First-principles data

With PBEsol on HSE06 geometries, we obtain for the Hf_Al-Hf_Al associate in sapphire (Al2O3) (charge 0, spin 1, about Ci symmetry, nucleus: Al with 6 O at 1.84 to 1.99 Å, 3.27 Å from the atom with the most spin, mean of 2 alike) (remark: the ground state is unsure) a ²⁷Al quadrupolar coupling constant of -2.85 MHz and a spin density integrated over the atom's Voronoi cell of 0.006 electrons.

Calculations on Zn on Al's site in wurtzite AlN [P63mc] (charge +1, spin 1, about Cs symmetry, nucleus: Al with 4 N at 1.88 to 1.89 Å, 3.74 Å from the atom with the most spin, mean of 2 alike) with DD-PBE0 on HSE06 geometries yield a ²⁷Al quadrupolar coupling constant of -2.00 MHz and a spin density integrated over the atom's Voronoi cell of 0.003 electrons.